Relaxed structures from a DFT study of these cases:
- C on O's site with added H near the interface of amorphous Al2O3 on amorphous In3GaZn2O8
- C on O's site near the interface of amorphous Al2O3 on amorphous In3GaZn2O8

They can include metastable forms and reference structures, such as a clean host or a free molecule. Learned potentials proposed many of the starting structures, and made any amorphous part.

A periodic cell (Al52CGa10HIn30O157Zn20, charge +2, net moment 1 μB), relaxed in r2SCAN:
271
Lattice="11 0 0 0 11 0 0 0 26.1985" pbc="T T T"
O 0.308 10.002 0.249
O 7.541 9.408 0.282
In 8.243 3.371 0.399
In 2.572 3.773 0.608
Zn 6.823 0.176 0.681
Zn 3.562 0.351 0.746
O 5.573 7.127 0.677
O 9.144 5.087 0.944
In 9.406 9.052 1.033
Ga 5.771 5.233 1.057
In 10.993 5.996 1.08
In 3.488 7.418 1.112
O 5.989 3.152 1.206
O 1.31 7.651 1.198
O 3.885 5.199 1.42
Zn 0.016 2.532 1.649
O 3.255 9.687 1.726
O 3.269 2.095 1.885
O 9.163 2.192 1.869
Zn 1.344 9.611 1.97
O 0.92 4.209 2.234
O 9.622 7.332 2.336
O 5.904 0.162 2.361
O 0.862 0.832 2.538
Zn 8.504 5.571 2.692
O 8.978 10.292 2.741
O 6.583 5.65 2.786
In 5.287 2.111 2.865
O 3.816 7.266 3.189
Ga 2.359 1.532 3.43
Zn 4.126 5.269 3.41
Ga 10.437 0.113 3.498
In 4.23 9.457 3.568
Zn 8.786 2.635 3.69
O 0.336 9.436 3.744
Ga 10.13 7.934 3.997
O 6.142 8.906 3.965
In 7.259 10.638 3.986
O 9.415 4.466 4.066
O 3.703 0.491 4.186
O 7.045 1.847 4.157
O 4.741 3.634 4.255
In 0.625 4.512 4.311
In 6.609 6.974 4.546
O 0.427 6.793 4.646
Zn 2.396 7.183 4.572
O 9.982 1.363 4.721
O 1.75 2.636 4.768
O 2.619 5.288 4.793
O 8.601 7.792 5.002
O 3.087 8.833 5.293
Zn 1.25 9.479 5.574
In 6.277 3.005 5.716
O 6.979 5.034 5.667
In 3.259 3.861 6.097
O 7.62 10.564 6.084
Zn 3.726 0.375 6.184
In 8.977 4.694 6.201
Zn 1.17 1.741 6.407
O 0.056 4.514 6.369
O 5.589 7.158 6.353
O 4.527 2.17 6.518
O 10.436 9.815 6.474
In 9.251 0.822 6.608
O 8.168 2.794 6.739
Zn 0.093 6.426 6.674
O 1.882 10.925 6.69
In 8.76 8.6 7.022
O 1.182 7.865 7.276
In 4.191 8.294 7.292
Zn 6.052 5.61 7.356
O 9.268 6.505 7.429
O 2.126 2.957 7.65
O 4.578 10.339 7.585
O 10.952 1.22 7.838
H 2.28 6.174 7.764
C 2.295 7.278 7.784
O 4.379 4.672 7.918
Ga 0.579 10.299 8.074
In 6.545 10.822 8.123
O 7.223 8.809 8.352
O 8.412 0.687 8.529
In 4.03 2.599 8.652
O 6.003 1.827 8.779
In 7.841 2.83 8.925
O 6.962 4.894 8.928
In 0.462 2.973 9.117
O 10.116 9.439 9.052
Zn 8.765 5.737 9.213
O 9.604 3.951 9.273
O 4.571 8.226 9.517
O 1.771 9.86 9.532
Zn 2.379 7.666 9.838
In 3.95 10.235 9.885
O 3.227 1.187 9.962
In 4.985 5.207 10.063
In 9.291 0.125 10.323
In 6.677 8.373 10.319
O 6.064 10.523 10.324
O 1.911 3.752 10.364
Ga 10.287 8.198 10.442
O 8.679 7.218 10.472
O 10.827 1.482 10.571
Zn 1.475 0.468 10.693
O 4.707 3.254 10.663
O 0.695 7.085 10.7
Zn 5.989 1.593 10.898
O 7.976 1.794 10.911
O 3.297 6.291 10.964
O 6.127 6.46 11.258
Ga 3.072 2.749 11.544
O 9.88 9.585 11.679
In 1.507 5.331 11.819
O 3.658 9.551 11.977
In 9.289 2.857 12.059
Zn 8.014 6.306 12.149
In 4.501 7.489 12.235
O 2.138 1.304 12.316
O 10.856 4.076 12.406
O 6.277 8.695 12.52
O 8.004 4.477 12.618
O 5.245 1.307 12.686
O 2.956 4.092 12.813
Zn 5.441 10.422 12.784
O 10.06 1.346 13.363
Ga 9.929 8.959 13.402
O 8.677 7.564 13.52
Ga 0.894 1.425 13.627
In 2.456 9.432 13.659
O 0.628 8.359 13.783
O 0.982 5.667 14.032
O 3.473 7.531 13.977
Ga 5.882 2.079 14.197
Al 0.001 4.249 14.152
O 5.7 3.918 14.259
Al 7.54 4.204 14.3
O 7.72 2.388 14.429
Zn 3.861 4.512 14.351
In 7.107 8.504 14.549
O 6.279 10.412 14.645
O 1.331 10.928 14.58
O 0.945 2.884 14.732
O 9.384 9.914 14.889
O 9.477 4.49 15.045
Al 0.752 7.072 14.988
In 9.146 1.058 15.26
O 7.294 5.683 15.366
O 3.075 9.364 15.721
Al 3.658 7.624 15.844
O 5.238 1.566 15.907
O 4.05 5.758 15.894
O 10.209 7.237 15.887
O 5.623 7.668 15.914
Al 8.97 5.962 15.977
O 1.941 6.888 16.238
Al 6.107 0.042 16.265
O 3.001 3.517 16.281
Al 1.828 10.502 16.273
Al 5.771 5.833 16.381
Al 9.748 8.935 16.363
Al 1.235 2.636 16.5
O 8.062 8.431 16.629
O 10.398 2.044 16.701
Al 2.384 5.185 16.689
O 7.784 0.377 16.782
O 2.062 1.128 16.864
Al 4.529 2.857 16.941
O 0.289 9.701 16.936
O 0.64 4.31 17.04
O 5.725 4.164 17.215
Al 9.774 3.572 17.381
O 5.482 9.836 17.391
Al 6.519 8.262 17.485
O 8.879 5.15 17.555
O 8.028 2.867 17.806
O 3.866 7.736 17.869
O 6.595 6.4 17.962
Al 7.247 4.436 18.11
O 2.58 10.245 18.215
Al 7.881 1.214 18.335
Al 4.076 9.392 18.345
O 4.192 2.017 18.436
O 2.542 5.29 18.446
Al 2.532 1.125 18.688
Al 0.82 9.597 18.664
O 1.411 2.556 18.793
Al 2.698 6.952 18.938
Al 1.091 4.361 19.062
O 6.443 0.605 19.183
O 10.177 3.479 19.177
O 1.313 7.988 19.174
O 6.79 8.549 19.25
O 10.121 9.072 19.249
O 9.295 0.862 19.35
O 0.755 0.181 19.544
Al 10.857 1.833 19.507
O 0.023 5.74 19.463
Al 7.182 6.815 19.683
Al 5.039 1.556 19.95
O 7.46 4.735 19.867
Al 9.403 5.03 19.935
Al 10.637 7.426 19.908
O 8.893 6.803 20.031
O 4.502 9.373 20.151
Al 9.438 10.33 20.243
Al 6.347 10.008 20.283
O 3.318 0.894 20.393
O 3.398 6.785 20.55
O 5.855 2.857 20.948
O 1.829 4.288 20.878
O 5.905 6.41 20.879
O 7.937 10.195 21.076
O 0.405 1.87 21.256
Al 6.103 4.656 21.299
Al 4.786 7.776 21.295
Al 0.91 0.16 21.418
O 5.53 0.381 21.404
Al 3.757 10.504 21.469
O 9.773 4.623 21.626
Al 2.909 5.487 21.629
O 0.108 7.42 21.632
O 2.052 9.818 21.565
O 10.375 10.371 21.724
Al 1.363 3.056 22.04
O 6.11 8.792 22.01
O 4.33 4.584 22.223
Al 6.441 1.715 22.258
Al 1.668 8.12 22.383
Al 0.071 5.715 22.503
O 3.578 8.217 22.607
O 8.119 2.219 22.656
Al 7.531 9.539 22.654
O 7.143 4.809 22.826
O 1.839 6.263 22.8
Al 8.759 3.995 22.933
O 2.729 2.367 22.998
O 0.59 3.971 23.279
O 3.92 10.875 23.3
Al 10.432 9.974 23.419
O 0.931 0.388 23.461
Al 4.098 3.376 23.495
O 8.954 8.858 23.481
O 7.021 0.029 23.614
O 5.553 2.369 23.681
O 9.839 5.835 23.805
Al 2.579 0.816 23.875
O 0.719 8.779 23.877
Al 8.43 1.363 24.213
Al 6.519 5.693 24.245
O 4.979 6.402 24.18
Al 4.104 7.865 24.225
Al 5.361 10.758 24.32
Al 9.217 7.325 24.385
O 9.763 0.244 24.601
O 9.273 3.29 24.572
Al 0.003 3.754 24.886
O 7.533 7.046 24.863
O 5.337 9.066 24.853
O 3.972 3.37 25.287
Al 0.451 0.576 25.376
O 2.783 8.007 25.383
O 2.267 0.607 25.566
Al 5.645 2.591 25.585
O 6.542 4.51 25.576
Al 1.01 8.382 25.616
O 7.411 1.713 25.652
O 5.121 0.745 25.797
O 1.017 4.862 25.839
O 10.256 7.67 25.799
Al 6.509 8.147 25.823
O 0.329 2.289 25.909

A periodic cell (Al52CGa10HIn30O157Zn20, charge +2, net moment 1 μB), relaxed in r2SCAN:
271
Lattice="11 0 0 0 11 0 0 0 26.1985" pbc="T T T"
O 0.328 10.002 0.239
O 7.573 9.39 0.3
In 8.25 3.38 0.404
In 2.588 3.781 0.595
Zn 6.853 0.166 0.678
Zn 3.562 0.359 0.724
O 5.584 7.134 0.667
O 9.144 5.115 0.913
Ga 5.779 5.235 1.046
In 0.016 5.985 1.089
In 3.498 7.422 1.105
In 9.437 9.026 1.079
O 6.005 3.137 1.197
O 1.329 7.65 1.188
O 3.897 5.209 1.41
Zn 0.042 2.541 1.644
O 3.27 9.697 1.703
O 3.283 2.102 1.848
O 9.188 2.201 1.857
Zn 1.359 9.599 1.966
O 0.934 4.226 2.237
O 5.934 0.113 2.371
O 9.697 7.317 2.409
O 0.878 0.833 2.532
Zn 8.512 5.615 2.663
O 9 10.31 2.74
In 5.303 2.076 2.846
O 6.588 5.654 2.765
O 3.838 7.294 3.184
Ga 2.374 1.56 3.398
Zn 4.144 5.284 3.402
Ga 10.47 0.099 3.502
In 4.286 9.498 3.516
Zn 8.835 2.644 3.673
O 0.361 9.416 3.743
O 9.43 4.494 4.024
In 7.311 10.638 4.003
O 3.743 0.537 4.144
Ga 10.198 7.867 4.109
O 7.095 1.837 4.15
O 4.757 3.622 4.214
O 6.136 8.953 4.165
In 0.638 4.557 4.324
In 6.583 6.965 4.529
Zn 2.455 7.199 4.623
O 10.045 1.363 4.736
O 1.784 2.673 4.734
O 2.647 5.296 4.789
O 0.485 6.783 4.851
O 8.61 7.713 5.047
O 3.181 8.882 5.286
Zn 1.358 9.53 5.511
In 6.288 3.04 5.65
O 6.972 5.072 5.651
Zn 3.724 0.458 6.133
In 3.264 3.852 6.074
In 8.963 4.779 6.118
O 7.756 10.551 6.103
O 5.256 6.909 6.177
Zn 1.111 1.79 6.34
O 10.975 4.297 6.367
O 4.564 2.217 6.532
O 10.662 9.537 6.527
O 1.897 0.002 6.641
In 9.198 0.974 6.605
O 8.136 2.867 6.767
In 8.851 8.553 7.046
Zn 0.273 6.081 7.08
In 4.409 8.432 7.155
Zn 5.98 5.564 7.33
O 9.382 6.439 7.487
O 2.246 7.894 7.504
O 2.106 2.944 7.638
O 4.612 10.455 7.559
O 10.921 1.2 7.796
C 1.87 6.766 7.882
O 4.306 4.672 7.968
Ga 0.55 10.339 8.03
O 7.087 8.696 8.148
In 6.6 10.814 8.113
O 8.403 0.741 8.546
In 4.001 2.582 8.645
H 2.556 6.223 8.558
O 5.961 1.785 8.868
In 7.772 2.858 8.939
O 6.915 4.908 8.908
O 9.995 9.458 9.036
In 0.436 2.969 9.081
Zn 8.731 5.692 9.218
O 4.474 8.194 9.295
O 9.557 3.903 9.495
O 1.702 9.882 9.48
In 3.968 10.235 9.791
O 3.226 1.156 9.957
In 4.844 5.245 10.024
In 6.578 8.277 10.167
O 1.873 3.771 10.346
O 6.085 10.382 10.307
In 9.249 0.145 10.358
O 8.57 7.228 10.431
Zn 2.25 8.06 10.378
Ga 10.164 8.215 10.422
O 10.821 1.48 10.54
Zn 1.471 0.476 10.679
O 4.646 3.285 10.673
O 0.581 7.109 10.686
Zn 5.942 1.704 10.922
O 7.929 1.782 10.951
O 3.209 6.363 10.975
O 6.047 6.46 11.214
Ga 3.013 2.788 11.543
O 3.303 9.258 11.717
O 9.861 9.594 11.685
In 1.472 5.356 11.812
In 9.322 2.933 11.919
Zn 7.966 6.319 12.131
O 2.13 1.316 12.307
In 4.483 7.415 12.31
O 10.863 4.117 12.407
O 7.984 4.489 12.583
O 6.18 8.66 12.566
O 5.268 1.258 12.691
Zn 5.748 10.464 12.749
O 2.944 4.134 12.801
O 10.036 1.406 13.323
Ga 9.928 8.956 13.405
O 8.652 7.58 13.487
Ga 0.864 1.428 13.608
In 2.455 9.437 13.637
O 0.627 8.35 13.771
O 3.443 7.545 14.014
O 0.992 5.664 14.06
Ga 5.875 2.087 14.209
O 5.68 3.921 14.221
Al 10.996 4.253 14.153
Al 7.542 4.209 14.273
Zn 3.826 4.478 14.378
O 7.695 2.404 14.462
In 7.098 8.465 14.574
O 1.333 10.933 14.555
O 0.948 2.885 14.716
O 6.394 10.43 14.652
O 9.41 9.926 14.887
O 9.457 4.506 15.003
Al 0.753 7.08 14.996
In 9.136 1.069 15.231
O 7.28 5.696 15.341
O 3.079 9.385 15.705
O 5.235 1.551 15.906
O 4.039 5.764 15.898
O 10.195 7.245 15.871
Al 3.645 7.636 15.871
O 5.614 7.668 15.922
Al 8.964 5.958 15.96
Al 6.143 0.045 16.273
O 3.007 3.519 16.262
O 1.929 6.904 16.26
Al 1.827 10.512 16.26
Al 5.762 5.83 16.377
Al 9.749 8.947 16.364
Al 1.225 2.638 16.485
O 8.06 8.435 16.626
O 10.391 2.056 16.678
Al 2.372 5.189 16.688
O 7.813 0.382 16.795
O 2.056 1.135 16.858
Al 4.528 2.85 16.941
O 0.298 9.703 16.93
O 0.644 4.311 17.028
O 5.729 4.157 17.197
Al 9.768 3.563 17.395
O 5.491 9.836 17.378
O 8.875 5.142 17.529
Al 6.52 8.259 17.49
O 8.028 2.865 17.824
O 3.866 7.749 17.865
O 6.595 6.393 17.956
Al 7.246 4.436 18.106
O 2.588 10.251 18.205
Al 7.891 1.213 18.348
Al 4.086 9.405 18.345
O 4.192 2.017 18.436
O 2.547 5.291 18.442
Al 2.53 1.125 18.69
Al 0.83 9.602 18.66
O 1.413 2.56 18.792
Al 2.701 6.955 18.936
Al 1.099 4.363 19.066
O 6.446 0.598 19.178
O 10.182 3.48 19.18
O 1.319 7.992 19.169
O 6.793 8.542 19.248
O 10.127 9.074 19.238
O 9.307 0.865 19.358
O 0.026 5.741 19.45
O 0.768 0.185 19.542
Al 10.866 1.834 19.517
Al 7.188 6.808 19.683
O 7.467 4.741 19.861
Al 9.41 5.033 19.941
Al 10.645 7.428 19.902
Al 5.045 1.552 19.95
O 8.9 6.805 20.023
O 4.508 9.372 20.145
Al 9.448 10.327 20.242
Al 6.353 10 20.29
O 3.325 0.89 20.391
O 3.406 6.783 20.544
O 5.869 2.851 20.943
O 1.835 4.291 20.874
O 5.91 6.405 20.876
O 7.946 10.194 21.072
O 0.412 1.871 21.258
Al 6.106 4.651 21.3
Al 4.794 7.773 21.292
Al 0.919 0.159 21.427
O 5.536 0.376 21.399
Al 3.763 10.498 21.468
O 9.782 4.628 21.627
Al 2.919 5.487 21.627
O 0.12 7.416 21.625
O 2.059 9.812 21.555
O 10.385 10.362 21.719
Al 1.372 3.058 22.039
O 6.123 8.793 21.994
O 4.339 4.579 22.213
Al 6.457 1.704 22.257
Al 1.677 8.12 22.381
Al 0.083 5.718 22.508
O 8.133 2.219 22.645
O 3.591 8.222 22.6
Al 7.541 9.538 22.654
O 7.151 4.807 22.821
O 1.852 6.265 22.797
Al 8.765 3.992 22.927
O 2.742 2.37 22.988
O 0.6 3.975 23.275
O 3.93 10.875 23.297
O 0.947 0.384 23.44
Al 10.438 9.969 23.417
Al 4.115 3.371 23.489
O 8.961 8.855 23.481
O 7.031 0.034 23.601
O 5.566 2.361 23.675
O 9.855 5.841 23.808
Al 2.588 0.82 23.864
O 0.723 8.772 23.872
Al 8.454 1.378 24.211
Al 6.527 5.694 24.24
O 4.988 6.402 24.16
Al 4.121 7.87 24.22
Al 5.375 10.763 24.315
Al 9.229 7.326 24.397
O 9.779 0.248 24.587
O 9.279 3.289 24.562
O 5.365 9.068 24.84
Al 0.009 3.757 24.883
O 7.542 7.044 24.857
O 3.99 3.369 25.277
Al 0.458 0.575 25.375
O 2.798 8.017 25.372
O 2.272 0.618 25.549
O 7.431 1.711 25.649
Al 5.661 2.587 25.582
O 6.546 4.508 25.569
Al 1.021 8.384 25.615
O 5.141 0.74 25.798
O 1.029 4.861 25.83
O 10.265 7.67 25.812
Al 6.531 8.151 25.821
O 0.33 2.289 25.899

A periodic cell (Al52CGa10HIn30O157Zn20, charge +1), relaxed in r2SCAN:
271
Lattice="11 0 0 0 11 0 0 0 26.1985" pbc="T T T"
O 7.551 9.437 0.282
O 0.299 10.007 0.258
In 8.243 3.41 0.394
In 2.57 3.803 0.626
O 5.562 7.147 0.642
Zn 6.833 0.212 0.669
Zn 3.575 0.338 0.748
O 9.09 5.154 0.938
Ga 5.765 5.262 1.041
In 10.968 5.997 1.104
In 3.476 7.426 1.131
In 9.402 9.075 1.084
O 5.977 3.182 1.17
O 1.293 7.653 1.202
O 3.891 5.214 1.435
Zn 0.074 2.453 1.636
O 3.257 9.684 1.743
O 9.211 2.215 1.794
O 3.258 2.08 1.872
Zn 1.341 9.617 2.005
O 0.933 4.167 2.184
O 5.869 0.184 2.328
O 9.573 7.366 2.364
O 0.871 0.763 2.585
Zn 8.445 5.62 2.698
In 5.274 2.16 2.834
O 6.526 5.685 2.796
O 8.959 10.361 2.762
O 3.888 7.287 3.183
Ga 2.389 1.481 3.439
Zn 4.274 5.306 3.452
Ga 10.429 0.085 3.599
Zn 8.898 2.719 3.618
In 4.307 9.45 3.565
O 0.29 9.388 3.764
O 7.123 2.013 3.943
O 9.468 4.546 4.013
O 6.247 8.957 4.033
In 7.229 10.789 3.959
Ga 10.167 7.814 4.056
O 3.764 0.488 4.188
O 4.803 3.615 4.293
In 0.697 4.521 4.263
O 0.53 6.687 4.47
Zn 2.427 7.159 4.551
O 9.998 1.436 4.721
O 1.802 2.634 4.732
In 6.642 7.014 4.656
O 2.706 5.26 4.772
O 8.714 7.566 5.17
O 3.089 8.851 5.22
Zn 1.253 9.497 5.51
In 6.403 2.863 5.7
O 7.023 5.029 5.658
O 7.203 0.253 6.01
In 3.33 3.793 6.044
In 9.051 4.845 6.135
Zn 3.727 0.329 6.199
O 0.074 4.274 6.311
O 5.358 7.007 6.283
Zn 1.079 1.822 6.377
O 10.165 10.018 6.378
O 4.593 2.129 6.539
O 1.827 0 6.583
In 9.179 0.89 6.613
O 8.25 2.908 6.802
Zn 0.76 5.841 7.089
In 3.883 8.08 7.227
O 0.854 8.418 7.176
In 9.196 8.355 7.223
Zn 6.033 5.539 7.316
O 2.144 2.942 7.649
O 9.624 6.303 7.612
C 1.78 7.409 7.608
O 4.519 10.19 7.582
O 10.932 1.214 7.863
O 4.342 4.651 7.931
Ga 0.592 10.239 7.987
In 6.535 10.723 8.007
O 7.355 8.737 8.126
O 8.359 0.657 8.542
In 4.025 2.555 8.64
H 1.701 7.297 8.706
O 5.959 1.713 8.878
In 7.782 2.792 8.93
O 6.97 4.86 8.889
In 0.449 2.873 9.143
O 10.099 9.389 9.078
Zn 8.791 5.589 9.258
O 4.579 7.988 9.318
O 1.766 9.867 9.513
O 9.567 3.799 9.624
In 3.99 10.127 9.743
O 3.303 1.11 9.978
In 4.749 5.324 9.955
In 6.62 8.174 10.024
In 9.253 0.109 10.321
O 6.075 10.251 10.316
O 1.838 3.744 10.392
O 8.567 7.154 10.442
Zn 2.155 8.047 10.459
Ga 10.131 8.17 10.499
O 10.846 1.393 10.619
O 4.636 3.335 10.639
Zn 1.541 0.442 10.693
Zn 5.924 1.731 10.899
O 0.522 7.103 10.925
O 7.926 1.746 10.966
O 3.147 6.353 11.01
O 6.044 6.408 11.209
Ga 3.038 2.784 11.54
O 3.315 9.228 11.721
O 9.76 9.565 11.713
In 9.327 2.912 11.919
In 1.448 5.321 11.881
Zn 7.909 6.301 12.164
O 2.166 1.315 12.324
In 4.495 7.402 12.284
O 10.849 4.086 12.505
O 6.189 8.599 12.634
Zn 5.8 10.419 12.614
O 5.297 1.218 12.659
O 8.03 4.482 12.685
O 2.944 4.107 12.823
O 10.053 1.407 13.363
Ga 9.92 8.916 13.425
O 8.656 7.528 13.544
Ga 0.886 1.425 13.61
In 2.469 9.41 13.638
O 0.625 8.337 13.813
O 3.455 7.528 14.01
O 0.994 5.624 14.147
Ga 5.889 1.988 14.207
O 5.66 3.836 14.243
Al 7.477 4.151 14.318
Al 10.998 4.211 14.25
Zn 3.825 4.43 14.399
O 7.696 2.365 14.503
O 1.35 10.913 14.545
In 7.098 8.496 14.579
O 6.408 10.473 14.634
O 0.974 2.845 14.766
O 9.405 9.902 14.904
Al 0.756 7.068 15.036
O 9.52 4.42 15.24
In 9.168 1.052 15.253
O 7.285 5.627 15.393
O 3.101 9.377 15.711
O 5.242 1.53 15.928
O 4.046 5.755 15.896
O 10.206 7.23 15.92
Al 3.66 7.628 15.86
O 5.627 7.656 15.928
Al 8.95 5.969 16.025
Al 1.84 10.501 16.245
Al 6.164 0.036 16.274
O 3.024 3.513 16.284
O 1.95 6.916 16.287
Al 5.756 5.824 16.404
Al 9.754 8.935 16.383
Al 1.252 2.619 16.539
O 8.067 8.4 16.64
O 10.418 2.03 16.731
Al 2.385 5.189 16.688
O 7.834 0.361 16.81
O 2.092 1.111 16.857
Al 4.541 2.837 16.949
O 0.311 9.7 16.926
O 0.671 4.323 17.028
O 5.718 4.157 17.23
Al 9.774 3.61 17.292
O 5.506 9.83 17.38
Al 6.52 8.25 17.498
O 8.876 5.188 17.623
O 8.032 2.882 17.782
O 3.887 7.744 17.876
O 6.58 6.398 17.976
Al 7.244 4.436 18.124
O 2.602 10.241 18.223
Al 7.899 1.235 18.337
Al 4.099 9.4 18.344
O 4.197 2.011 18.445
O 2.556 5.295 18.446
Al 2.541 1.114 18.69
O 1.429 2.564 18.749
Al 0.84 9.609 18.654
Al 2.701 6.961 18.931
Al 1.089 4.372 19.042
O 10.199 3.5 19.127
O 6.454 0.618 19.176
O 1.32 8.002 19.173
O 10.127 9.091 19.228
O 6.794 8.551 19.256
O 9.302 0.884 19.359
O 0.038 5.764 19.446
O 0.771 0.201 19.518
Al 10.862 1.852 19.464
Al 7.184 6.816 19.695
O 7.453 4.745 19.875
Al 9.412 5.043 19.884
Al 10.64 7.444 19.897
Al 5.048 1.563 19.958
O 8.899 6.817 20.019
O 4.512 9.385 20.15
Al 9.444 10.344 20.234
Al 6.354 10.017 20.285
O 3.317 0.904 20.402
O 3.4 6.801 20.548
O 1.828 4.295 20.863
O 5.905 6.421 20.888
O 5.862 2.865 20.951
O 7.946 10.204 21.07
O 0.412 1.889 21.221
Al 6.105 4.663 21.303
Al 4.788 7.786 21.306
Al 0.919 0.181 21.402
O 5.54 0.393 21.397
O 2.051 9.826 21.548
Al 3.759 10.509 21.467
O 9.783 4.639 21.586
Al 2.905 5.497 21.616
O 0.102 7.447 21.623
O 10.386 10.384 21.707
Al 1.353 3.072 22.029
O 6.116 8.809 22.008
O 4.322 4.591 22.21
Al 6.457 1.726 22.268
Al 1.665 8.138 22.379
Al 0.058 5.737 22.477
O 3.574 8.241 22.61
O 8.129 2.261 22.659
Al 7.533 9.563 22.655
O 7.147 4.835 22.821
O 1.829 6.276 22.78
Al 8.784 4.061 22.936
O 2.717 2.387 22.998
O 0.574 3.991 23.265
O 3.926 10.897 23.284
O 0.94 0.403 23.433
Al 10.436 9.992 23.405
Al 4.09 3.393 23.492
O 8.957 8.882 23.474
O 7.019 0.061 23.596
O 5.546 2.39 23.673
O 9.786 5.855 23.75
Al 2.582 0.828 23.867
O 0.717 8.793 23.878
O 4.969 6.423 24.136
Al 8.464 1.421 24.216
Al 6.512 5.726 24.231
Al 4.098 7.886 24.233
Al 5.364 10.784 24.312
Al 9.209 7.348 24.386
O 9.776 0.269 24.585
O 9.296 3.306 24.575
O 7.521 7.083 24.845
O 5.337 9.092 24.846
Al 0.034 3.741 24.886
O 3.958 3.39 25.281
Al 0.467 0.559 25.372
O 2.776 8.011 25.39
O 2.281 0.551 25.548
O 7.415 1.745 25.638
Al 5.641 2.618 25.574
O 6.538 4.543 25.554
Al 0.997 8.387 25.629
O 5.122 0.769 25.784
O 0.997 4.887 25.83
O 10.242 7.682 25.802
Al 6.513 8.183 25.823
O 0.39 2.277 25.882
